{"compound": "rhombohedral Zn2ScSbO6", "space_group": "#146", "method": "r²SCAN", "remark": "without LO-TO splitting", "top optical phonon [cm⁻¹]": 720}
{"compound": "rhombohedral CuCoO3", "space_group": "#148", "method": "r2SCAN+U", "remark": "without LO-TO splitting", "top optical phonon [cm⁻¹]": 630}
{"compound": "BaSiTe3", "space_group": "P-1", "method": "r2SCAN+rVV10", "remark": "without LO-TO splitting", "top optical phonon [cm⁻¹]": 385}
{"compound": "trigonal La3Co2ScO9", "space_group": "#164", "method": "r2SCAN+U", "remark": "has imaginary modes; without LO-TO splitting", "top optical phonon [cm⁻¹]": 824}
{"compound": "tetragonal PdCrSnO6", "space_group": "#102", "method": "r²SCAN", "remark": "without LO-TO splitting", "top optical phonon [cm⁻¹]": 759}
{"compound": "tetragonal AlNbO4 (aluminum orthoniobate)", "space_group": "#109", "method": "r²SCAN", "remark": "without LO-TO splitting", "top optical phonon [cm⁻¹]": 866}
{"compound": "tetragonal Ag3CuIn4Te8", "space_group": "#81", "method": "r2SCAN+rVV10", "remark": "without LO-TO splitting", "top optical phonon [cm⁻¹]": 176}
{"compound": "Al4SiO8", "space_group": "C2/m", "method": "r²SCAN", "remark": "without LO-TO splitting", "top optical phonon [cm⁻¹]": 951}
{"compound": "monoclinic Ba2SrCaTe4", "space_group": "#10", "method": "r2SCAN+rVV10", "remark": "without LO-TO splitting", "top optical phonon [cm⁻¹]": 169}
{"compound": "hexagonal Sr4Mg3F14", "space_group": "#189", "method": "r²SCAN", "remark": "without LO-TO splitting", "top optical phonon [cm⁻¹]": 525}
{"compound": "Ba2FeF6", "space_group": "Cmce", "method": "r2SCAN+U", "remark": "without LO-TO splitting", "top optical phonon [cm⁻¹]": 478}
{"compound": "tetragonal AgZnF3", "space_group": "#127", "method": "r²SCAN", "remark": "has imaginary modes; without LO-TO splitting", "top optical phonon [cm⁻¹]": 472}
{"compound": "Fe3(SO4)2(OH)5·2H2O", "space_group": "P1", "method": "r2SCAN+U+rVV10", "remark": "without LO-TO splitting", "top optical phonon [cm⁻¹]": 3713}
{"compound": "orthorhombic Ca3GeO", "space_group": "#62", "method": "r²SCAN", "remark": "without LO-TO splitting", "top optical phonon [cm⁻¹]": 429}
{"compound": "orthorhombic HgBeTe2", "space_group": "#33", "method": "r2SCAN+rVV10", "remark": "without LO-TO splitting", "top optical phonon [cm⁻¹]": 459}
{"compound": "cubic YBi12O20", "space_group": "#197", "method": "r²SCAN", "remark": "has imaginary modes; without LO-TO splitting", "top optical phonon [cm⁻¹]": 585}
{"compound": "monoclinic Li6Gd(BO3)3 (lithium gadolinium orthoborate)", "space_group": "#14", "method": "r²SCAN", "remark": "without LO-TO splitting", "top optical phonon [cm⁻¹]": 1422}
{"compound": "trigonal BiB2O4(OH)", "space_group": "#144", "method": "r²SCAN", "remark": "without LO-TO splitting", "top optical phonon [cm⁻¹]": 3574}
{"compound": "Zr2Sb2S7", "space_group": "Imm2", "method": "r2SCAN+rVV10", "remark": "has imaginary modes; without LO-TO splitting", "top optical phonon [cm⁻¹]": 380}
{"compound": "BeCdSn2As4", "space_group": "I-4", "method": "r2SCAN+rVV10", "remark": "without LO-TO splitting", "top optical phonon [cm⁻¹]": 484}
{"compound": "tetragonal Ca2Bi", "space_group": "#139", "method": "r2SCAN+rVV10", "remark": "without LO-TO splitting", "top optical phonon [cm⁻¹]": 222}
{"compound": "trigonal WO3N2H4", "space_group": "#154", "method": "r2SCAN+U+rVV10", "remark": "has imaginary modes; without LO-TO splitting", "top optical phonon [cm⁻¹]": 3378}
{"compound": "triclinic Ag3FeF8", "space_group": "#1", "method": "r2SCAN+U", "remark": "has imaginary modes; without LO-TO splitting", "top optical phonon [cm⁻¹]": 527}
{"compound": "triclinic Al2Si4O10(O2)", "space_group": "#2", "method": "r2SCAN+rVV10", "remark": "without LO-TO splitting", "top optical phonon [cm⁻¹]": 1127}
{"compound": "monoclinic Sr2ZnBiP", "space_group": "#11", "method": "r2SCAN+rVV10", "remark": "without LO-TO splitting", "top optical phonon [cm⁻¹]": 370}
{"compound": "monoclinic MgSb2F12 (magnesium hexafluoroantimonate)", "space_group": "#5", "method": "r2SCAN+rVV10", "remark": "without LO-TO splitting", "top optical phonon [cm⁻¹]": 716}
{"compound": "monoclinic Ba2ZnPN", "space_group": "#11", "method": "r2SCAN+rVV10", "remark": "without LO-TO splitting", "top optical phonon [cm⁻¹]": 542}
{"compound": "monoclinic SrCa2CoF8", "space_group": "#10", "method": "r2SCAN+U", "remark": "without LO-TO splitting", "top optical phonon [cm⁻¹]": 414}
{"compound": "triclinic Sr2Ru7O18", "space_group": "#2", "method": "r²SCAN", "remark": "without LO-TO splitting", "top optical phonon [cm⁻¹]": 767}
{"compound": "tetragonal FeTiTaO6", "space_group": "#102", "method": "r2SCAN+U", "remark": "without LO-TO splitting", "top optical phonon [cm⁻¹]": 841}
{"compound": "monoclinic SnNSe", "space_group": "#14", "method": "r2SCAN+rVV10", "remark": "has imaginary modes; without LO-TO splitting", "top optical phonon [cm⁻¹]": 2380}
{"compound": "Ba2Zr7O16", "space_group": "R-3", "method": "r²SCAN", "remark": "without LO-TO splitting", "top optical phonon [cm⁻¹]": 758}